Calculated properties

Compound & Symmetry & Functional & Total energy with respect to the C2 structure [meV atom⁻¹] \\
\hline
SiO₂ & I4₁/amd, tetragonal & MACE-MPA-0 (machine-learned potential) & 226.2 \\